Calculated properties

Compound; Symmetry; System; Method; Remark; Result
electrode reaction [TiCl₃(H₂O)₃]⁺ + e⁻ = [TiCl₃(H₂O)₃] in aqueous solution; -; -; r²SCAN-D4/SMD//B3LYP-D4 with 12 explicit outer waters; the method's mean absolute error on like measurements is 0.30 V; standard reduction potential vs SHE -0.02 V
substitutional N on an O site near the amorphous Al₂O₃/amorphous In₃GaZn₂O₈ interface; -; in the amorphous In₃GaZn₂O₈, 6.9 Å away from interface 1; DFT (r2SCAN); "one site in one model; shallow levels aren't counted; includes a wider rearrangement of the stack; a more oxidized form may be more stable"; "stable charge with the Fermi level at the VBM of amorphous In3GaZn2O8 5 e; stable charge with the Fermi level at the CBM of amorphous In3GaZn2O8 -1 e"
Si(110), with one H on each top Si atom; -; etch step (*Si)(*SiH)2Si• + FNO(g) → (*Si)(*SiH)2SiF + NO(g) (the dangling bond taking F from FNO), 1.25 nm² cell; r²SCAN+rVV10; "other bonds change too; so low a frequency is only rough"; lower bound on the transition state's imaginary frequency 101 cm-1
pre-reactive complex in the gas-phase insertion reaction of NiCl₂ with SiF₂ to give Ni(SiClF₂)Cl; -; 2S+1 = 3; PBE0-D3(BJ)//ωB97X-D3(BJ); not checked against measurements; enthalpy at 298 K relative to the separated reactants -61.6 kJ/mol
hydroxyl-covered β-Ga₂O₃(010) slab with 5.8 terminal and 5.8 bridging OH per nm² of surface; -; intact adsorbed HCOOH, adsorbed at an areal density of 0.73/nm²; r²SCAN on r²SCAN+rVV10 geometries; "partly dissociated, with a bond stretched by over 18%; at best metastable, as a reacted form is lower"; shift of the vacuum level by the adsorbate (relative to the adsorbate-free surface) 0.03 eV
amorphous In-Ga-Zn-O (In:Ga:Zn = 1:1:4); -; "In atom (bonded to 5 O; 3.85 Å from the defect) at an O vacancy holding one H (charge -1; as H on metal; the missing O was bonded to 1 Ga and 2 Zn; nearest metals Zn at 1.4 Å, Ga at 1.8 Å, Zn at 2.0 Å, Zn at 3.4 Å and In at 3.6 Å)"; DFT (r2SCAN); "such values missed their lab check, which had only other elements; a learned potential made the glass; it may ionize in a larger cell; metals trap two of the electrons, and in HSE06 such forms are almost never as stable as charge +1"; "quadrupole coupling C_Q of ¹¹⁵In -187 MHz; field-gradient asymmetry η 0.43"
ordered Hf₀.₅Zr₀.₅O₂; #7; nearest-neighbor Al_Zr–Ta_Hf pair, polar orthorhombic phase, Hf and Zr in alternate (001) planes, charge +1, spin 1/2, about C1 symmetry, nucleus: Al with 6 O at 1.92 to 1.98 Å, part of the defect, 1.96 Å from the atom with the most spin; PBEsol on HSE06 geometries; "a lower, rearranged state exists; the isotropic part lacks core polarization"; "isotropic ²⁷Al hyperfine coupling a -22.3 MHz; axial ²⁷Al hyperfine coupling b (A∥ = a + 2b) 0.71 MHz"
α-cristobalite SiO₂(101) surface with 4.9 single silanol groups per nm²; -; gain peak (mostly the symmetric C-H stretch of CH3 bonded to Si) in the infrared difference spectrum (after less before, reacting groups only, field normal to the surface, 20 cm-1 line width) of the step Hf-O-H* + SiMe3(NMe2) → Hf-O-SiMe3* + HNMe2 (earlier: HfCl4 binds at O-H and loses Cl as HCl, then H2O replaces the grafted group's Cl with OH, releasing HCl (three times)), in-plane cell area of 1.6 nm²; r²SCAN+rVV10; "such values missed their lab check in r2SCAN+rVV10; the product may have lower forms"; harmonic wavenumber 3016 cm-1
homogeneous gas-phase reaction of the Ta(N(CH₃)₂)5 precursor with Si₂H₆ (silylated product Ta(N(CH₃)₂)4(SiH₃), byproduct SiH₃N(CH₃)₂); -; -; PBE0-D3(BJ)//ωB97X-D3(BJ); not checked against measurements; reaction enthalpy at 298 K 14.8 kJ/mol
interface model 2 of SiO₂ on Si(001); -; Si dangling bond (backed by three Si, a centre of the Pb family) near the interface, 1.2 Å into the Si from interface 2, total charge 0, reaction: Si-H + NH3 → Si-NH2 + H2; HISS; "one path at one site in one model; the bonds that change differ from those named; the products have a lower arrangement; not checked against measurements"; "reverse barrier 0.78 eV; reaction energy (final less initial state) 1.43 eV"
interstitial Cl in amorphous In-Ga-Zn oxide (In:Ga:Zn = 2:1:1); -; at a site where it rests at charge -1 as a chloride ion, with Cl bonded to Zn at 2.30 Å, In at 2.74 Å, In at 2.85 Å, Fermi level at the conduction band minimum, against ½Cl2; DD-PBE0; "a learned potential made the glass; not checked against measurements; one site in one model; includes a lasting rearrangement of the glass"; formation energy (charge -1) -1.70 eV
α-Al₂O₃; -; nearest-neighbor C_Al–Zr_Al pair, q = +1, S = 1/2, approximately C3 symmetry; PBEsol on HSE06 geometries; this charge is never the stable one; "net spin on all the Al atoms 0.05 electrons; net spin on all the C atoms 0.62 electrons; net spin on all the O atoms 0.32 electrons; net spin on all the Zr atoms 0.01 electrons"